First-principles data

Ga$_2$Mn$_3$Br$_8$ (space group C2/m) was studied in r2SCAN+U+rVV10, where its m*$_{DOS}$ (electrons) equals 1.3 mₑ, its electron effective density of states (Nc) at room temperature equals 3.8e+19 cm⁻³, its energy separation to the next conduction band of the same spin equals 0.05 eV, its effective mass (holes) equals 1.7 mₑ, its density of states effective mass of holes equals 2.6 mₑ and its N$_V$ (300 K) equals 1e+20 cm⁻³.